crystal, symmetry, functional, ρλ figure of merit along the worst transport axis [×10⁻¹⁶ Ω m²]
B3 Nb1 W1, Cmcm, r²SCAN, 17.8
Ba5 Zn3, P4/mmm, r²SCAN+rVV10, 33.9
Ni2 Sc2 Sn1, P4/mbm, r²SCAN, 18.4
BaCo2Al5, Immm, r²SCAN, 52.4